[DD-PBE0 on HSE06 geometries] HfO2 (space group Pca21), Si on Hf's site next to Si on Hf's site, charge +1, spin 1/2, about C1 symmetry, nucleus: Hf with 7 O at 2.04 to 2.32 Å, 2.32 Å from the atom with the most spin (remark: a lower, rearranged state exists; the electron may be partly the host's own; the isotropic part lacks core polarization): A_iso(¹⁷⁷Hf) = -10.2 MHz, ¹⁷⁷Hf anisotropic hyperfine parameter b (A∥ = a + 2b) = -0.49 MHz